r2SCAN meta-GGA run on KNO2 (Cm) (remark: signs depend on the cell's orientation) finished: piezoelectric stress constant (e11) = 0.03 C/m2, piezoelectric stress constant (e12) = 0.14 C/m2, piezoelectric stress constant (e13) = -0.01 C/m2, piezoelectric stress constant (e15) = -0.12 C/m2, piezoelectric stress constant (e24) = -0.14 C/m2, piezoelectric stress constant (e26) = 0.06 C/m2
r2SCAN+rVV10 and PBEsol+U run on orthorhombic Fe2BaSe3 (Pmc2_1) (remark: signs depend on the cell's orientation) finished: piezoelectric stress constant (e15) = -0.12 C/m2, piezoelectric stress constant (e24) = -0.11 C/m2, piezoelectric stress constant (e31) = 0.05 C/m2, piezoelectric stress constant (e32) = -0.06 C/m2, piezoelectric stress constant (e33) = -0.27 C/m2
r2SCAN and HSE06 run on triclinic Y11Gd5O24 (P1) (remark: signs depend on the cell's orientation) finished: piezoelectric stress constant (e11) = 0.01 C/m2, piezoelectric stress constant (e12) = 0.01 C/m2, piezoelectric stress constant (e13) = 0.01 C/m2, piezoelectric stress constant (e14) = 0.00 C/m2, piezoelectric stress constant (e15) = 0.00 C/m2, piezoelectric stress constant (e16) = -0.01 C/m2
r2SCAN+rVV10 and r2SCAN run on Pb2Se5 (P1) (remark: signs depend on the cell's orientation) finished: piezoelectric stress constant (e31) = 1.02 C/m2, piezoelectric stress constant (e32) = 0.78 C/m2, piezoelectric stress constant (e33) = -0.08 C/m2, piezoelectric stress constant (e34) = 0.16 C/m2, piezoelectric stress constant (e35) = 0.42 C/m2, piezoelectric stress constant (e36) = -0.08 C/m2
r2SCAN meta-GGA run on half-Heusler NiTbSb (remark: signs depend on the cell's orientation) finished: piezoelectric stress constant (e14) = 0.36 C/m2
r2SCAN meta-GGA run on cubic CaSrBaSeO6 (F-43m) (remark: signs depend on the cell's orientation) finished: piezoelectric stress constant (e14) = -0.86 C/m2
r2SCAN+rVV10 and r2SCAN run on monoclinic Mg3Se2S (Cc) (remark: signs depend on the cell's orientation) finished: piezoelectric stress constant (e31) = 0.16 C/m2, piezoelectric stress constant (e32) = 0.16 C/m2, piezoelectric stress constant (e33) = -0.32 C/m2, piezoelectric stress constant (e35) = 0.00 C/m2
r2SCAN+rVV10 and r2SCAN run on ZnGaAlTe3Se (P1) (remark: signs depend on the cell's orientation) finished: piezoelectric stress constant (e31) = -0.01 C/m2, piezoelectric stress constant (e32) = 0.01 C/m2, piezoelectric stress constant (e33) = -0.02 C/m2, piezoelectric stress constant (e34) = 0.01 C/m2, piezoelectric stress constant (e35) = 0.00 C/m2, piezoelectric stress constant (e36) = -0.06 C/m2
r2SCAN+rVV10 and r2SCAN run on triclinic AsTeS2 (P1) (remark: signs depend on the cell's orientation) finished: piezoelectric stress constant (e21) = 0.05 C/m2, piezoelectric stress constant (e22) = 0.01 C/m2, piezoelectric stress constant (e23) = 0.29 C/m2, piezoelectric stress constant (e24) = 0.14 C/m2, piezoelectric stress constant (e25) = 0.09 C/m2, piezoelectric stress constant (e26) = 0.00 C/m2
r2SCAN+rVV10 and r2SCAN run on rhombohedral AlCdSbSe (R3m) (remark: signs depend on the cell's orientation) finished: piezoelectric stress constant (e15) = 0.04 C/m2, piezoelectric stress constant (e22) = 0.03 C/m2, piezoelectric stress constant (e31) = -0.08 C/m2, piezoelectric stress constant (e33) = -0.25 C/m2
r2SCAN meta-GGA run on BiTiNbO6 (P1) (remark: signs depend on the cell's orientation) finished: piezoelectric stress constant (e11) = 0.00 C/m2, piezoelectric stress constant (e12) = -0.35 C/m2, piezoelectric stress constant (e13) = -0.02 C/m2, piezoelectric stress constant (e14) = 0.09 C/m2, piezoelectric stress constant (e15) = -0.29 C/m2, piezoelectric stress constant (e16) = 0.33 C/m2
r2SCAN+U and HSE06 run on monoclinic CrBiAsO6 (C2) (remark: signs depend on the cell's orientation) finished: piezoelectric stress constant (e14) = 1.47 C/m2, piezoelectric stress constant (e16) = 2.22 C/m2, piezoelectric stress constant (e21) = 0.65 C/m2, piezoelectric stress constant (e22) = 1.11 C/m2, piezoelectric stress constant (e23) = 0.57 C/m2, piezoelectric stress constant (e25) = -0.13 C/m2